Calculated properties

| Compound | Symmetry | System | Theory | Remark | Result |
|---|---|---|---|---|---|
| Cs4AuCuAs2 | #12 | uniaxial [100] strain of +1.5% | DFT (PBEsol) | without LO-TO splitting | highest zone-center phonon 265 cm-1 |
| Ni3ZnC | Pm-3m | +1.6% biaxial strain in the (001) plane | DFT-LDA | without LO-TO splitting | highest zone-center phonon 717 cm-1 |
| Cs2Ag2ZnHgSe4 | #21 | - | r2SCAN+D3(BJ)-ATM | - | formation energy -0.7 eV/atom |
| TiNbMoAl | #99 | - | DFT (PBEsol) | - | bulk modulus 163 GPa |
| Sc2ZnO4 | #160 | at 4 GPa | HSE06+BSE | - | binding energy of the lowest direct exciton 0.398 eV; energy of the lowest bright exciton 4.427 eV; refractive index at 589 nm with excitons 2.102 |
| PtS | P42/mmc | -4.5% biaxial strain in the (100) plane | PET-MAD-S 1.6 (machine-learned potential) | - | lowest optical phonon at the zone centre (negative if imaginary) 101.8 cm⁻¹ |
| Mg3Hg2Te5 | #160 | at 2 GPa | DFT (PBEsol) | - | lowest optical phonon at the zone centre (negative if imaginary) 14.02 cm⁻¹ |
| RbBiSeTe | #160 | - | AFQMC | - | cohesive energy 2.896 eV/atom |
| TaCu3 | #221 | constrained to the TaCo3 lattice | HSE06 hybrid DFT | - | calculated band gap 0.0 eV |
| Ti2AgH2 | #139 | - | OFR2 | - | formation energy -0.3 eV/atom |
| Hf2NbZn | #123 | - | rSCAN | - | density of states within about 0.2 eV of the Fermi level 1.084 states/eV per atom; mean Fermi velocity 3.667 10⁵ m/s |
| BaMgSbF | #129 | - | HSE06 hybrid DFT | - | calculated band gap 1.8 eV |
| Sn2S2SeTe | P3m1 | on the lattice of Zr2S2SeTe | r2SCAN+rVV10 | without LO-TO splitting | highest zone-center phonon 322 cm-1 |
| Cd2Zn2STe2Se | #6 | - | TPSSh | - | calculated smallest direct gap 0.938 eV |
| GaAl3BAs5 | #160 | under biaxial strain of +1.5% in the (0001) plane | HSE06 hybrid DFT | - | lattice constant a 3.956 Å; lattice constant c 47.85 Å; density 4.118 g/cm³; mean distance to the nearest neighbour 2.358 Å; shortest distance from As to its first shell of neighbours 2.072 Å; longest distance from As to its first shell of neighbours 2.469 Å |
| HfCo3Zn2 | P4/mmm | - | HSE06 hybrid DFT | doubtful: the cell isn't fully relaxed | calculated band gap 0.0 eV |
| Pb3CdSSe3 | #160 | - | MS1 | - | calculated smallest direct gap 0.735 eV |
| Ni2CuSn | #139 | - | DFT (PBEsol) | - | density of states within about 0.2 eV of the Fermi level 0.572 states/eV per atom; mean Fermi velocity 5.195 10⁵ m/s; shear modulus (Hill average) 52.97 GPa; Young's modulus (Hill average) 144.2 GPa; elastic constant C11 236.7 GPa; elastic constant C12 117.7 GPa |
| TaPd2Ni | #123 | under biaxial strain of -2.4% in the (001) plane | r2SCAN meta-GGA | - | lowest optical phonon at the zone centre (negative if imaginary) 108.1 cm⁻¹ |
| AgAlSiS4 | #82 | - | DFT (PBEsol) | - | static dielectric constant 8 |
| Pd4Zn2AgSn | #123 | constrained to the Pd4Zn2InSn lattice | r2SCAN meta-GGA | - | density of states within about 0.2 eV of the Fermi level 0.382 states/eV per atom |
| CdSnGeZnSe4 | Pm | - | r2SCAN meta-GGA | - | lowest optical phonon at the zone centre (negative if imaginary) 44.42 cm⁻¹ |
| PtSe6Br2 | #2 | - | DFT (PBEsol) | - | electron effective mass 0.90 m_e |
| BaAlAu2Ga | #119 | - | DFT (PBEsol) | - | volume 22 Å³/atom |
| Si6CSn2Ge3 | #5 | +1.6% equibiaxial strain in (001), other strain components zero | HISS | - | calculated smallest direct gap 0.735 eV; energy relative to the unstrained cell 7.371 meV/atom; mean in-plane stress, positive in tension 3.516 GPa |
| BaAs | #189 | - | DFT (PBEsol) | doubtful: the gap is so narrow that the bands may be inverted | electron effective mass 0.25 m_e |
| Li3TaO4 | #12 | under biaxial strain of -2% in the (001) plane | r2SCAN meta-GGA | - | mean lattice thermal conductivity at 300 K 9.306 W/(m K); mean lattice thermal conductivity at 300 K with a single isotope of each element 9.344 W/(m K) |
| CdHg2SeTe2 | I-4m2 | - | DFT (PBEsol) | - | shear modulus (Hill average) 13.55 GPa; Young's modulus (Hill average) 36.89 GPa; elastic constant C11 68.47 GPa; elastic constant C12 26.85 GPa; elastic constant C13 38.82 GPa; elastic constant C33 53.22 GPa |
| Ge2TeSe6 | #12 | - | r2SCAN+rVV10 | - | formation energy -0.1 eV/atom |
| Zr2Ir2BiSb | P-4m2 | - | DFT-LDA | - | bulk modulus 164 GPa |
| CdZn4SSe4 | R3m | - | Stillinger-Weber (force field) | - | lowest optical phonon at the zone centre (negative if imaginary) 43.68 cm⁻¹ |
| GaAl2PSb2 | P3m1 | +3.6% biaxial strain in the (0001) plane | HSE06 hybrid DFT | - | calculated band gap 0.2 eV |